Simulation summary

## Ni₂AuIn₄ intermetallic (R3̄m), (101̄1) surface, 10.7 Å thick layer
HSE06 hybrid DFT results
electron work function: 3.89 eV

## PtNiAl₃ intermetallic (P3m1), (112̄0) surface, 8.2 Å thick layer
r2SCAN meta-GGA results
electron work function: 4.83 eV

## Sc₈Hf₂Zr intermetallic (P1̄), (100) surface, 15.8 Å thick layer
HSE06 hybrid DFT results
electron work function: 2.96 eV

## NbS2, sheet
DFT-LDA results
electron work function: 5.54 eV